First-principles data

| formula | symmetry | case | functional | remark | result |
|---|---|---|---|---|---|
| Ga3B3N4As2 | #38 | - | r2SCAN+D3(BJ) | - | density of states within about 0.4 eV of the Fermi level 0.149 states/eV per atom |
| Co2Pt5Zr | #139 | spins alternating (001) planes | r2SCAN | - | density of states within about 0.4 eV of the Fermi level 0.728 states/eV per atom; largest spin moment on one atom 2.235 μB; energy relative to the ferromagnetic start 22.23 meV per Co atom |
| SnZr3Se2Te6 | #10 | - | r2SCAN+rVV10 | - | density of states within about 0.4 eV of the Fermi level 0.335 states/eV per atom |
| PtPdCo6Ti8 | #10 | - | PBEsol | doubtful | density of states within about 0.4 eV of the Fermi level 1.210 states/eV per atom; spin polarisation near the Fermi level 2.19 %; largest spin moment on one atom 0.700 μB |
| Cu2V | #63 | - | AM05 | - | density of states within about 0.4 eV of the Fermi level 0.945 states/eV per atom |
| AgSbH6 | #123 | P4/mmm order with 67% unlike pairs | r2SCAN | - | density of states within about 0.4 eV of the Fermi level 0.133 states/eV per atom; energy relative to the Fm-3m order 36.60 meV/atom |
| PbMn4Sc4Si3 | #107 | spins ferromagnetic | HSE06 | - | density of states within about 0.4 eV of the Fermi level 0.320 states/eV per atom; spin polarisation near the Fermi level -43.20 %; largest spin moment on one atom 4.163 μB |
| TaCrN2 | #8 | - | r2SCAN | - | density of states within about 0.4 eV of the Fermi level 0.119 states/eV per atom; largest spin moment on one atom 2.660 μB |